Cr3Co2Ga2 (R3m) was studied in DFT-r2SCAN, where its Cr 3d orbital occupancy per atom equals 5.1, its DOS-weighted average of E − E_F over occupied Cr 3d states equals -2.21 eV, its Co 3d orbital occupancy per atom equals 7.9, its DOS-weighted average of E − E_F over occupied Co 3d states equals -1.91 eV, its Ga 4s orbital occupancy per atom equals 1.1 and its DOS-weighted average of E − E_F over occupied Ga 4s states equals -7.43 eV.
Within DFT-r2SCAN, Ba2OsO5(OH) (Cm) is found to have a H 1s orbital occupancy per atom of 0.3 and a DOS-weighted average of E − E_VBM over occupied H 1s states of -6.97 eV.
La2IrPt3Sb4 (P-4m2) was studied in DFT-r2SCAN, where its Pt 5d orbital occupancy per atom equals 9.1, its DOS-weighted average of E − E_F over occupied Pt 5d states equals -3.92 eV, its Sb 5s orbital occupancy per atom equals 1.6, its DOS-weighted average of E − E_F over occupied Sb 5s states equals -10.20 eV, its Sb 5p orbital occupancy per atom equals 3.3 and its DOS-weighted average of E − E_F over occupied Sb 5p states equals -4.23 eV.
Within DFT-r2SCAN, Pd5Ag7 (C2/m) is found to have a Pd 4d orbital occupancy per atom of 9.5, a DOS-weighted average of E − E_F over occupied Pd 4d states of -2.04 eV, an Ag 4d orbital occupancy per atom of 9.9 and a DOS-weighted average of E − E_F over occupied Ag 4d states of -4.44 eV.
LaY2Ga (P4/mmm) was studied in DFT-r2SCAN, where its Ga 4s orbital occupancy per atom equals 1.2, its DOS-weighted average of E − E_F over occupied Ga 4s states equals -6.33 eV, its Ga 4p orbital occupancy per atom equals 2.3 and its DOS-weighted average of E − E_F over occupied Ga 4p states equals -1.85 eV.
Within DFT-r2SCAN, LiGaCl3 (Pnma) is found to have a Ga 4s orbital occupancy per atom of 1.0, a DOS-weighted average of E − E_VBM over occupied Ga 4s states of -6.00 eV, a Ga 4p orbital occupancy per atom of 1.6, a Cl 3p orbital occupancy per atom of 5.5 and a DOS-weighted average of E − E_VBM over occupied Cl 3p states of -2.21 eV.
LaPdCuGe2 (P4/nmm) was studied in DFT-r2SCAN, where its La 5d orbital occupancy per atom equals 2.2, its DOS-weighted average of E − E_F over occupied La 5d states equals -2.55 eV, its La 4f orbital occupancy per atom equals 0.2, its DOS-weighted average of E − E_F over occupied La 4f states equals -1.80 eV, its Pd 4d orbital occupancy per atom equals 9.2 and its DOS-weighted average of E − E_F over occupied Pd 4d states equals -3.84 eV.
Within r²SCAN+rVV10, Ag4Hg3Sn2Se9 (P1) is found to have an Ag 4d orbital occupancy per atom of 9.8, a DOS-weighted average of E − E_VBM over occupied Ag 4d states of -3.34 eV, a Hg 5d orbital occupancy per atom of 9.9, a DOS-weighted average of E − E_VBM over occupied Hg 5d states of -6.78 eV, a Sn 5s orbital occupancy per atom of 1.3 and a DOS-weighted average of E − E_VBM over occupied Sn 5s states of -8.21 eV.
Within DFT-r2SCAN, NiAl6Ge2 (P-62m) is found to have a Ge 4p orbital occupancy per atom of 3.0 and a DOS-weighted average of E − E_F over occupied Ge 4p states of -4.06 eV.
Within DFT-r2SCAN, Sc2IrPt3Sn4 (P-4m2) is found to have a Sc 3d orbital occupancy per atom of 1.7, a DOS-weighted average of E − E_F over occupied Sc 3d states of -1.74 eV, a Pt 5d orbital occupancy per atom of 9.1, a DOS-weighted average of E − E_F over occupied Pt 5d states of -3.83 eV, an Ir 5d orbital occupancy per atom of 8.2 and a DOS-weighted average of E − E_F over occupied Ir 5d states of -2.90 eV.
Within r²SCAN+rVV10, (H3O)HSO4 (P212121) is found to have a H 1s orbital occupancy per atom of 0.4, a DOS-weighted average of E − E_VBM over occupied H 1s states of -8.07 eV, a S 3p orbital occupancy per atom of 1.3, a DOS-weighted average of E − E_VBM over occupied S 3p states of -5.99 eV, an O 2p orbital occupancy per atom of 4.9 and a DOS-weighted average of E − E_VBM over occupied O 2p states of -3.27 eV.
Within DFT-r2SCAN, Ba3In2(AsO4)4 (P21/c) is found to have an As 4s orbital occupancy per atom of 0.5, a DOS-weighted average of E − E_VBM over occupied As 4s states of -7.76 eV, an As 4p orbital occupancy per atom of 1.2, a DOS-weighted average of E − E_VBM over occupied As 4p states of -4.14 eV, an O 2p orbital occupancy per atom of 5.0 and a DOS-weighted average of E − E_VBM over occupied O 2p states of -1.88 eV.
Within DFT-r2SCAN, Sc5Mg4Hf (P4/mmm) is found to have a Sc 3d orbital occupancy per atom of 2.0, a DOS-weighted average of E − E_F over occupied Sc 3d states of -1.00 eV, a Hf 5d orbital occupancy per atom of 3.2 and a DOS-weighted average of E − E_F over occupied Hf 5d states of -1.17 eV.
CsRbFeCl4 (P-1) was studied in r²SCAN+U+rVV10, where its Cl 3p orbital occupancy per atom equals 5.7 and its DOS-weighted average of E − E_VBM over occupied Cl 3p states equals -2.57 eV.
K2TbYTe4 (P2/m) was studied in r²SCAN+rVV10, where its Te 5p orbital occupancy per atom equals 4.8 and its DOS-weighted average of E − E_VBM over occupied Te 5p states equals -1.72 eV.
Within DFT-r2SCAN, CoRhAs (P4/nmm) is found to have an As 4p orbital occupancy per atom of 3.5 and a DOS-weighted average of E − E_F over occupied As 4p states of -5.41 eV.
Within DFT-r2SCAN, Zr2PS (R3m) is found to have a Zr 4d orbital occupancy per atom of 3.2, a DOS-weighted average of E − E_F over occupied Zr 4d states of -3.52 eV, a P 3p orbital occupancy per atom of 3.7, a DOS-weighted average of E − E_F over occupied P 3p states of -4.49 eV, a S 3p orbital occupancy per atom of 4.6 and a DOS-weighted average of E − E_F over occupied S 3p states of -5.49 eV.
Ca5Ir19P12 (P-62m) was studied in DFT-r2SCAN, where its Ir 5d orbital occupancy per atom equals 8.0, its DOS-weighted average of E − E_F over occupied Ir 5d states equals -3.99 eV, its P 3p orbital occupancy per atom equals 3.6 and its DOS-weighted average of E − E_F over occupied P 3p states equals -6.27 eV.
TlAgBiBr5 (C2/c) was studied in r²SCAN+rVV10, where its Tl 6s orbital occupancy per atom equals 2.0, its DOS-weighted average of E − E_VBM over occupied Tl 6s states equals -3.61 eV, its Tl 6p orbital occupancy per atom equals 0.8, its Ag 4d orbital occupancy per atom equals 9.9, its DOS-weighted average of E − E_VBM over occupied Ag 4d states equals -2.09 eV and its Bi 6s orbital occupancy per atom equals 2.0.
Within r²SCAN+rVV10, GaI (I4/mmm) is found to have a Ga 4s orbital occupancy per atom of 1.8, a DOS-weighted average of E − E_VBM over occupied Ga 4s states of -4.20 eV, a Ga 4p orbital occupancy per atom of 1.2, an I 5p orbital occupancy per atom of 5.1 and a DOS-weighted average of E − E_VBM over occupied I 5p states of -2.73 eV.
Within DFT-r2SCAN, Sc3PtAl3Si2 (P-62m) is found to have a Sc 3d orbital occupancy per atom of 1.9, a DOS-weighted average of E − E_F over occupied Sc 3d states of -2.47 eV, a Pt 5d orbital occupancy per atom of 9.0, a DOS-weighted average of E − E_F over occupied Pt 5d states of -4.81 eV, an Al 3p orbital occupancy per atom of 2.3 and a DOS-weighted average of E − E_F over occupied Al 3p states of -4.29 eV.
KPbGeBr5 (C2/c) was studied in r²SCAN+rVV10, where its K 3p orbital occupancy per atom equals 6.0, its DOS-weighted average of E − E_VBM over occupied K 3p states equals -12.65 eV, its Pb 6s orbital occupancy per atom equals 2.0, its DOS-weighted average of E − E_VBM over occupied Pb 6s states equals -6.69 eV, its Pb 6p orbital occupancy per atom equals 1.4 and its Ge 4s orbital occupancy per atom equals 1.9.
Within DFT-r2SCAN, LaYCu2 (Amm2) is found to have a Cu 3d orbital occupancy per atom of 9.7 and a DOS-weighted average of E − E_F over occupied Cu 3d states of -3.34 eV.
Within r²SCAN+U, GdTi2O5 (Pbam) is found to have an O 2p orbital occupancy per atom of 4.9 and a DOS-weighted average of E − E_VBM over occupied O 2p states of -5.26 eV.
La3Ta2P2N4 (I4/mmm) was studied in DFT-r2SCAN, where its La 5d orbital occupancy per atom equals 1.6, its DOS-weighted average of E − E_F over occupied La 5d states equals -3.58 eV, its La 4f orbital occupancy per atom equals 0.2, its DOS-weighted average of E − E_F over occupied La 4f states equals -2.48 eV, its Ta 5d orbital occupancy per atom equals 3.0 and its DOS-weighted average of E − E_F over occupied Ta 5d states equals -4.14 eV.
Within DFT-r2SCAN, Sr3Ag3In8 (Immm) is found to have an Ag 4d orbital occupancy per atom of 9.8, a DOS-weighted average of E − E_F over occupied Ag 4d states of -4.98 eV, an In 5s orbital occupancy per atom of 1.2, a DOS-weighted average of E − E_F over occupied In 5s states of -5.69 eV, an In 5p orbital occupancy per atom of 2.4 and a DOS-weighted average of E − E_F over occupied In 5p states of -2.56 eV.
barium ferroniobate (Ba2FeNbO6) (P-3m1) was studied in r²SCAN+U, where its Ba 5p orbital occupancy per atom equals 5.9, its DOS-weighted average of E − E_VBM over occupied Ba 5p states equals -10.73 eV, its Fe 3d orbital occupancy per atom equals 5.7, its DOS-weighted average of E − E_VBM over occupied Fe 3d states equals -5.61 eV, its Nb 4d orbital occupancy per atom equals 2.6 and its DOS-weighted average of E − E_VBM over occupied Nb 4d states equals -3.68 eV.
Mg4Rh2AlSi (P-6m2) was studied in DFT-r2SCAN, where its Rh 4d orbital occupancy per atom equals 8.7, its DOS-weighted average of E − E_F over occupied Rh 4d states equals -2.68 eV, its Al 3p orbital occupancy per atom equals 2.7, its DOS-weighted average of E − E_F over occupied Al 3p states equals -2.87 eV, its Si 3p orbital occupancy per atom equals 3.5 and its DOS-weighted average of E − E_F over occupied Si 3p states equals -3.22 eV.
Within DFT-r2SCAN, YBCO-247 (Ba4Y2Cu7O15) is found to have a Ba 5p orbital occupancy per atom of 5.9, a DOS-weighted average of E − E_F over occupied Ba 5p states of -11.14 eV, an Y 4d orbital occupancy per atom of 1.2, a DOS-weighted average of E − E_F over occupied Y 4d states of -3.67 eV, a Cu 3d orbital occupancy per atom of 9.2 and a DOS-weighted average of E − E_F over occupied Cu 3d states of -2.81 eV.
Within r²SCAN+rVV10, Ba2Sr2BiSbO (I4mm) is found to have a Ba 5p orbital occupancy per atom of 6.0, a DOS-weighted average of E − E_VBM over occupied Ba 5p states of -13.50 eV, a Bi 6s orbital occupancy per atom of 1.8, a DOS-weighted average of E − E_VBM over occupied Bi 6s states of -9.61 eV, a Bi 6p orbital occupancy per atom of 4.9 and a DOS-weighted average of E − E_VBM over occupied Bi 6p states of -1.08 eV.
ordered Sr0.5Ca0.5Pd2 (F-43m) was studied in DFT-r2SCAN, where its Pd 4d orbital occupancy per atom equals 9.5 and its DOS-weighted average of E − E_F over occupied Pd 4d states equals -2.75 eV.
Within r²SCAN+rVV10, InAsS4 (I-4) is found to have a S 3p orbital occupancy per atom of 4.5 and a DOS-weighted average of E − E_VBM over occupied S 3p states of -2.07 eV.